r²SCAN run on BaVN3 [Cmcm], at 4 GPa finished: lattice parameter a = 4.198 Å, cell length b = 12.55 Å, c lattice constant = 5.700 Å, crystallographic density D_x = 5.093 g/cm³, average nearest-neighbor distance = 1.810 Å, shortest bond length from Ba to its first coordination sphere = 2.802 Å